First-principles data

Compound	Space group	System	Functional	Remark	Result
gaseous BOCl	-	name: chlorooxoboron	ωB97M-V//ωB97X-D3(BJ)	-	B(2s) character of the attached electron's orbital at the anion's equilibrium geometry 36 %; B(2p) character of the attached electron's orbital at the anion's equilibrium geometry 21 %; Cl(3p) character of the attached electron's orbital at the anion's equilibrium geometry 17 %; O(2p) character of the attached electron's orbital at the anion's equilibrium geometry 14 %; fraction of the excess-electron orbital not spanned by the occupied free-atom shells at the anion equilibrium geometry 11 %; r.m.s. radius of the attached electron's orbital in the geometry-optimised anion 1.9 Å
β-Ga<sub>2</sub>O<sub>3</sub> (C2/m) with substitutional Ta_Ga at a concentration of 3.2×10²¹ cm⁻³ (8.33% of Ga sites)	-	ordered neutral dopants, site CN = 6 (O neighbors), undoped-host lattice (r2SCAN), w/o SOC	TASK on r2SCAN geometries	not checked against measurements; dopant states pin the Fermi level, so the carrier count is an estimate	E<sub>F</sub> relative to the CB edge (undoped host, rigid bands, equal number of added electrons) 1.135 eV; density of states at the Fermi energy for a rigid-band model of the pristine host with equal electron density 2.1e+21 per eV per cm³
amorphous In-Ga-Zn oxide (In:Ga:Zn = 3:1:2)	-	In atom (bonded to 5 O; 2.61 Å from the defect) at an O vacancy holding two H (charge +2; as one H on metal and a hydroxyl; the missing O was bonded to 1 In, 1 Ga and 2 Zn; nearest metals Zn at 1.7 Å, Ga at 2.0 Å, Zn at 2.1 Å, In at 3.0 Å and Ga at 3.4 Å)	HSE06 on r2SCAN geometries	such values missed their lab check, which had only other elements; a learned potential made the glass; includes a lasting rearrangement of the glass	C_Q (e²qQ/h) of ¹¹⁵In -258 MHz
amorphous InGaZnO4	-	O atom (bonded to 2 In and 2 Zn at 2.00 to 2.20 Å), defect-free, quenched sample 1	LAK on r2SCAN geometries	such values missed their lab check; a learned potential made the glass	¹⁷O NMR quadrupolar coupling parameter C_Q -1.69 MHz
dissociation of adsorbed N<sub>2</sub>H<sub>4</sub> into 2 adsorbed NH<sub>2</sub> on Mo(110) at a F precoverage of 7.1 nm⁻²	-	surface cell area 1.12 nm²	harmonic transition-state theory on r2SCAN+rVV10//rev-vdW-DF2	the same calculation in rev-vdW-DF2 missed its lab check on clean surfaces' barriers; the layer rearranges into a higher form than its reference, and a lower one may exist	decadic logarithm of the forward rate coefficient in s⁻¹ at 200 °C 8.3; decadic logarithm of the forward rate coefficient in s⁻¹ at 300 °C 9.3; decadic logarithm of the forward rate coefficient in s⁻¹ at 400 °C 10.0; log10(k<sub>rev</sub>/s⁻¹) at 300 °C, per site at unit coverages -11.2
tetragonal (P42/nmc) HfO2 with Ba on 3.12% of the cation sites and compensating vacancies on 1.56% of the O sites	-	clamped to the polar phase's (001) plane at 0% biaxial strain, in its own lowest orientation, one quasi-random Hf31BaO63 cell	r²SCAN	the same calculation in r2SCAN+rVV10 missed its lab check; the tetragonal cell is distorted, and is tetragonal only on average	total energy difference with respect to the Pca2_1 ferroelectric film 76.2 meV per formula unit
P21/c ZrO<sub>2</sub> with 6.25% of the cations replaced by Y, charge-balanced by O vacancies at 1.56% site concentration	-	fully relaxed, single Zr<sub>30</sub>Y<sub>2</sub>O<sub>63</sub> SQS	r2SCAN+rVV10	-	mean Bader net atomic charge on yttrium 2.24 e; mean Bader net atomic charge on zirconium 2.68 e; mean Bader net atomic charge on oxygen -1.35 e
beta-Ga2O3	C2/m	Al on Ga's site next to interstitial O, charge 0, on the Ga site with 6 O at 1.94 to 2.07 Å and the O site with 3 Ga at 1.84 to 1.94 Å, atom: O with 1 O at 1.46 Å and 1 Ga at 1.92 Å, part of the defect	PBEsol ΔSCF on r2SCAN geometries	such values missed their lab check	O 1s core-level binding energy shift relative to the average over O sites in the perfect crystal 1.03 eV